Calculated properties

Calculations on monoclinic Li3Fe4MoO8 [#12] with r²SCAN+U yield a formation energy of -1.82 eV/atom.
Calculations on Na2Mn2OSe2 [I4/mmm] with r²SCAN+rVV10 yield a formation energy of -1.39 eV/atom.
Calculations on ullmannite-type BiIrSe with r2SCAN yield a formation energy of -0.32 eV/atom.
Calculations on tetragonal KFeHgAs [#129] with r2SCAN yield a formation energy of -0.31 eV/atom.
With r²SCAN+rVV10, we obtain for orthorhombic Ba2CdAs2 [#72] a formation energy of -1.13 eV/atom.
With r2SCAN, we obtain for LuRh2 Laves phase a formation energy of -0.79 eV/atom.
With r2SCAN, we obtain for Ca3Gd2Nb5N10 [R-3m] a formation energy of -1.42 eV/atom.
Calculations on Li2V(PO4)F2 [C2] with r2SCAN yield a formation energy of -2.80 eV/atom.
Calculations on RbBaFe4As4 [P4/mmm] with r2SCAN yield a formation energy of -0.51 eV/atom.
With r²SCAN+U, we obtain for LiFeTiO4 [P4122] a formation energy of -2.53 eV/atom.
With r²SCAN+U, we obtain for orthorhombic LiFeNbO4 [#44] a formation energy of -2.42 eV/atom.
Calculations on KMn4BiAs2 [P4mm] with r²SCAN+rVV10 yield a formation energy of -0.41 eV/atom.
Calculations on tetragonal PbBiO2Cl [#107] with HSE06+D3 yield a formation energy of -1.31 eV/atom.
With r²SCAN+rVV10, we obtain for tetragonal PbThF6 [#88] a formation energy of -3.59 eV/atom.
Calculations on rhombohedral Li6Mg4O7 [#166] with r2SCAN yield a formation energy of -2.42 eV/atom.
With r2SCAN, we obtain for MgBe4O5 [Cmc21] a formation energy of -2.92 eV/atom.
Calculations on rhombohedral MnBr3 [#146] with r²SCAN+rVV10 yield a formation energy of -0.92 eV/atom.
With r2SCAN, we obtain for monoclinic La2NiRuO6 [#14] a formation energy of -2.51 eV/atom.
With r2SCAN, we obtain for KNaLa2O4 [I-4m2] a formation energy of -2.82 eV/atom.
With r2SCAN, we obtain for triclinic MgCdP8 [#2] a formation energy of -0.27 eV/atom.
With PBEsol, we obtain for rhombohedral CaTiS2 [#166] a formation energy of -1.71 eV/atom.
With r2SCAN, we obtain for Ba2CuNbO6 [I4/mmm] a formation energy of -2.51 eV/atom.
With r2SCAN, we obtain for hexagonal Ba2Mn2Bi2O [#194] a formation energy of -1.26 eV/atom.
With PBE, we obtain for tetragonal Ag2PdO4 [#131] (treated as non-magnetic) a formation energy of -0.11 eV/atom.